First-principles data

r2SCAN predicts that 1:1:4 amorphous In-Ga-Zn oxide (In:Ga:Zn atomic ratio) (remark: a learned potential made the glass) has an average coordination number of oxygen of 3.71.

r2SCAN gives amorphous InGaZnO4 of low density (5.53 g/cm³) (remark: a learned potential made the glass) an average coordination number of oxygen of 3.43.

r2SCAN gives 10:1:1 amorphous In-Ga-Zn oxide (In:Ga:Zn atomic ratio) (remark: a learned potential made the glass) an average coordination number of oxygen of 3.65.